SrHfSi2O7 (Cmcm)
functional: PBEsol
ε(0): 10.1

ordered Cd0.5Zn0.5S0.5Se0.5 (Pm)
functional: r2SCAN+D3(BJ)
ε(0): 9.2

ordered BeCd0.5Hg0.5Se2 (I-4)
functional: PBEsol
ε(0): 12.3

MgZn5SSe5 (Pm)
functional: PBEsol
ε(0): 9.6